When orthorhombic V5SiC2 (space group Immm) is calculated with DFT-r2SCAN, the density is 5.75 g/cm³, the energy above competing phases is 93 meV/atom, the cohesive energy is 5.94 eV/atom and the states at Fermi level is 0.55 per eV per atom. When tetragonal InRh2Y2 (space group P4/mbm) is calculated with DFT-r2SCAN, the bulk modulus is 104 GPa. We ran r2SCANh on EuMoO4 (space group I41/a) and found that its largest atomic moment is 6.71 μB, its magnetisation is 0.96 T and its lead of parallel spins over the best other order is 4 meV per magnetic atom. We ran r2SCAN+D3 on the (0 1 0) face of monoclinic CdMg2Te3 (space group Cc) and found that its semilocal ionisation energy is 6.00 eV and its semilocal electron affinity is 3.53 eV. We ran DFT-r2SCAN on BaSr2Au8Sn3 (space group Pnnm) (slab: large) (remark: +1.02 eV on another face) and found that its adsorption energy of COOH less that of HCOO by r2SCAN is 1.561 eV. When the (2 1 1) face of Heusler AlPd2Sc is calculated with DFT (LDA) (remark: perhaps lowered by a distortion), the surface energy is 1.77 J/m². When tetragonal CuPtNa (space group P4/nmm) is calculated with r2SCAN+rVV10, the energy of formation is 0.12 eV per atom. When hexagonal ZnCeGe (space group P63/mmc) is calculated with DFT-r2SCAN, the volume is 22.3 Å³ per atom. We ran r2SCAN+rVV10 on trigonal CdPb2Br6 (space group P-31m) and found that its volume is 33.4 Å³ per atom. We ran DFT-r2SCAN on tetragonal VHfGe (space group I4/mmm) and found that its volume is 16.6 Å³ per atom. When cubic Laves phase Ir2Zr is calculated with r2SCAN, harmonic, the lowest optical phonon at Γ (negative if imaginary) by r2SCAN is -86 cm⁻¹, the highest phonon at Γ without the LO shift by r2SCAN is 250 cm⁻¹, the lowest phonon among the waves that double the cell (negative if imaginary) by r2SCAN is -81 cm⁻¹, the most imaginary phonon (negative, or 0 if there is none) by r2SCAN is -86 cm⁻¹ and the top of the phonon spectrum by r2SCAN is 250 cm⁻¹. When rhombohedral InGe6Te8 (space group R-3) (compare: mixture) is calculated with PBEsol against the same mixture relaxed again, the energy in PBEsol above the mixture of its competing phases is 81 meV per atom. We ran DFT-HSE06 on BiAuCl6 (space group P-1) and found that its calculated band gap is 2.74 eV. We ran DFT-r2SCAN on the (0001) surface of CuZr4S8 (space group P3m1) (slab: large) and found that its adsorption energy of H by r2SCAN is 0.65 eV, its adsorption energy of OH by r2SCAN is 0.694 eV and its adsorption energy of H less that of OH by r2SCAN is -0.04 eV. When LiBS2 (space group I-42d) is calculated with GW (G₀W₀@r2SCAN), the calculated band gap is 3.96 eV. We ran DFT-r2SCAN on the (1 1 1) face of tetragonal Zr3ScSb2 (space group P4mm) and found that its surface energy is 1.29 J/m². We ran DFT-r2SCAN on hexagonal NbMgN2 (space group P63/mmc) and found that its largest atomic moment is 0.30 μB, its magnetisation is 0.00 T, its size of the spin polarisation at Fermi level is 0.00 % and its lead of parallel spins over the best other order is -5 meV per magnetic atom. We ran DFT-r2SCAN on the (1 0 -1) face of monoclinic Ta2SeS2 (space group P21/m) and found that its adsorption energy of whole H2 in r2SCAN is -0.22 eV. We ran band alignment (HSE06, as a correction to r2SCAN+rVV10) on the (10-10) face of gamma-In2Se3 (remark: a learned potential puts a cut that couldn't be used 0.12 J/m² lower) and found that its limiting barrier from CdTe by HSE06 is -0.20 eV, its barrier for holes from CdTe by HSE06 at the most stable face is 0.59 eV and its barrier for electrons from CdTe by HSE06 at the most stable face is -0.20 eV. We ran a fit to the RPA's screening (on r2SCAN's bands) on monoclinic Ga2HgSe3 (space group P21/m) and found that its inverse range of the screening is 1.13 Å⁻¹. We ran DFT-r2SCAN on Zn3InAlO6 (space group R3m) and found that its density is 5.72 g/cm³, its energy above competing phases is 34 meV/atom and its cohesive energy is 4.53 eV/atom. When cubic AgSi15C16 (space group I-43m) is calculated with DFT-r2SCAN, the density is 3.53 g/cm³, the energy above competing phases is 188 meV/atom and the cohesive energy is 6.18 eV/atom. When monoclinic HfSc5N5 (space group C2/m) is calculated with r2SCAN+rVV10, the shear modulus is 149 GPa and the Young's modulus is 356 GPa. When PrMn2GeSi (space group I4mm) is calculated with DFT-r2SCAN, the density is 6.26 g/cm³, the energy above competing phases is 2 meV/atom and the states at Fermi level is 0.48 per eV per atom. We ran DFT-HSE06 on monoclinic Cd2P2O7 (space group C2/c) and found that its calculated band gap is 4.93 eV. When the (11-21) surface of MnAl3 (space group P-6m2) is calculated with DFT-r2SCAN, the surface energy is 1.34 J/m². When the (130) surface of Zr4CuO2 (space group Cmcm) is calculated with RPBE, the adsorption energy of H by RPBE is -1.124 eV. We ran DFT-r2SCAN on orthorhombic Al2GaMn3 (space group Cmmm) and found that its shear modulus is 76 GPa and its Young's modulus is 181 GPa. When hexagonal NbNaO2 (space group P63/mmc) is calculated with DFT-r2SCAN, the shear modulus is 112 GPa and the Young's modulus is 273 GPa. When tetragonal CuLi3O3 (space group P42/mnm) is calculated with DFT-r2SCAN, the density is 3.29 g/cm³, the energy above competing phases is -44 meV/atom and the cohesive energy is 4.08 eV/atom. Experimentally, it has a density of 3.17 g/cm³ (Li3AuO3 type, powder). We ran DFT-r2SCAN on orthorhombic V2TaC (space group C2221) and found that its net moment is 0.00 μB per atom. We ran DFT-r2SCAN on the (1 1 1) face of orthorhombic Ga15Ir24TiLa8 (space group Cmm2) and found that its surface energy is 1.70 J/m².